Calculated properties

compound & system & functional & remark & result \\
\hline
tetragonal strontium titanium trioxide & palladium at the titanium position (PdTi), charge 0, atom: Sr with 12 O at 2.66 to 2.87 Å and 1 Pd at 3.36 Å, 3.4 Å from the defect & r2SCAN ΔSCF & such values missed their lab check, which had only other elements & Sr 3d core-level shift relative to the perfect crystal 0.05 eV; initial-state Sr 3d binding-energy shift with respect to the pristine crystal 0.05 eV; screening contribution to the Sr 3d binding-energy shift with respect to the pristine crystal 0.00 eV \\
Si in bcc W (at the Σ3 (110) twist GB) & substitutional (W replaced), solute loading 1.17 atoms per nm² & r2SCAN + Landauer transport & this method missed its lab check on pure metals' clean boundaries; the functionals differ widely on the added resistance; may not be converged & RA_doped − RA_clean 0.1 fΩ m²; specific resistance 1.61 fΩ m²; average electron reflection coefficient 56.4 %; Landauer conductance divided by cross-sectional area 0.3502 ×10¹⁵ S/m² \\
SiGe (F-43m) with O on 3.12% of the Si sites (7.3×10²⁰ cm⁻³) & ordered alloy, periodic array of neutral dopants, at the undoped r2SCAN lattice, site symmetry 3m, no spin-orbit coupling & LAK on r2SCAN geometries & not checked against measurements; another form is close in energy, and other methods may prefer it & L-valley offset from the conduction band edge in the undoped material 0.451 eV; change from undoped to doped in the band-edge-referenced energy of the L conduction valley -0.002 eV \\
Ru(0001) covered by a quarter monolayer of hcp-hollow O in a (2×2) structure & band of the C-H stretch of CH3 bonded to C (the lower in wavenumber of 2 such; one mode per cell) at the reacting site after the step ZnEt2 → ZnEt* + Et*, 1.0 nm² surface cell & GGA-PBEsol & such values missed their lab check in r2SCAN+rVV10; the product may have lower forms & harm. freq. 2429 cm⁻¹ \\
bare (111)-oriented Ir & band of the C-H stretch of CH3 bonded to N (the lower in wavenumber of 2 such; 2 modes per cell) at the reacting site before the step SiMe3* → SiMe2* + Me* (earlier: SiMe3(NMe2) dissociates at its bond to NMe2), 1.0 nm² surface cell & GGA-PBEsol & - & mean bond length ⟨r⟩ of the stretching bonds 1.122 Å \\
Mo(cyclo[C(CH2)CHCHCHCHCH])(PhMe) adsorbed on Mo(110) precovered with 9.1 O per nm² & supercell area of 1.75 nm² & RPBE//rev-vdW-DF2 & the same calculation in rev-vdW-DF2 missed its lab check on clean surfaces; an adsorbate's ring lies on the surface, and has nearly left its metal; it binds differently on the clean surface & change in adsorption energy relative to the clean surface (positive = weaker binding) 2.09 eV \\
hydroxylated α-Al$_2$O$_3$(0001) (15.3 bridging OH/nm²) & band of the antisymmetric Al-C stretch of CH3 bonded to Al (one mode per cell) at the reacting site after the step O-SiMe3* + AlMe3 → O-AlMe2* + SiMe4 (earlier: SiMe3(NMe2) binds at O-H and loses NMe2 as HNMe2), 1.4 nm² surface cell & GGA-PBEsol & not checked against measurements; the product may have lower forms; less sure, as it couples to atoms that were held & IR intensity per cell with the field normal to the surface 1.5 km/mol \\
CH$_3$CH$_2$CH$_2$CH$_2$(ads) → CH$_3$CH$_2$CH$_2$CH(ads) + H(ads) on tetragonal MoSi$_2$(110) (Mo/Si termination) & - & r2SCAN+rVV10//rev-vdW-DF2 & not checked against measurements & reaction energy at infinite separation of the adsorbed species -0.08 eV \\
Si on Ta's site in amorphous TaB2 & mean over sites & PBEsol on r2SCAN geometries & not checked against measurements; a learned potential made the glass & energy of substitution with Si and Ta chemical potentials taken from the bulk elements 2.91 eV \\
amorphous oxide of In and Zn in the atomic ratio 2:1 & Zn atom (bonded to 4 O; 3.92 Å from the defect) at interstitial H (charge +1; as a hydroxyl; nearest metals Zn at 2.4 Å, Zn at 2.5 Å, Zn at 2.5 Å, In at 2.8 Å and Zn at 2.9 Å) & LAK on r2SCAN geometries & such values missed their lab check; a learned potential made the glass & C_Q (e²qQ/h) of ⁶⁷Zn 13.8 MHz \\
cubic scandium sesquioxide & potassium at the scandium position (KSc), Wyckoff 8a site, 6-fold coordinated by O, mean neighbour distance 2.12 Å & HSE06 hybrid DFT & a charge may not be stable & emission bandwidth at 300 K for electron capture by a center of charge -1 0.77 eV \\
H-terminated Ge(001)-(2×1) except at the reaction site & reaction Ge2H6(g) → Ge2H5* + H* (dissociative adsorption; Ge2H5 goes to the Ge atom and H to the Sn atom) at the two atoms of one dimer (bare Ge and bare Sn), 2.56 nm² supercell & RPBE//r2SCAN+rVV10 & not checked against measurements & energy of adsorption before reaction, with negative values for bound states 0.26 eV; reaction energy from separated reactants to product -0.61 eV \\